Q: What does GGA-PBEsol give for the (100) surface of Pt4Cu (space group I4/m) (9.1 Å film)?
A: The vacuum work function is 5.3 eV.

Task: estimate the GGA-PBEsol result for the (010) facet of hafnium titanium nitride (HfTi4N5) (space group Immm) (t_film = 4.3 Å).
Answer: vacuum work function 2.7 eV

Q: What does r²SCAN give for the (010) facet of TiMo3 intermetallic (space group P21/m) (t_film = 8.8 Å)?
A: The vacuum work function is 4.5 eV.

Q: What does GGA-PBEsol give for a slab model of the (100) surface of TiPdNiAu intermetallic (thickness of about 8 Å, with substitution of the outermost Au by Cu)?
A: The vacuum work function is 4.4 eV.